Calculated properties

compound; space group; system; theory; remark; result
monoclinic ordered Sn0.25Ge0.375Si0.375; Pm; (001) biaxial strain, ε = +1.2%; r²SCAN; -; calculated energy gap 0.00 eV
rhombohedral ordered CdGe0.5Si0.5O3; R3; -; r²SCAN; -; V/N 10.8 Å³ per atom
RhPtO4; Cmmm; -1.5% uniaxial strain along [010]; PBEsol; -; "maximum first-shell Rh–neighbour separation r_max 1.979 Å; avg. transverse strain εT 0.277 %"
PbGe; F-43m; at 4.5 GPa; LDA; doubtful: it includes the strain energy of another functional's geometry; H − H(NiAs-type) 130.0 meV/atom